formula  space group  functional  volume [Å^3/atom]
magnesium cadmium zinc oxide (Mg2CdZnO4)  P4/mmm  DFT (PBEsol)  11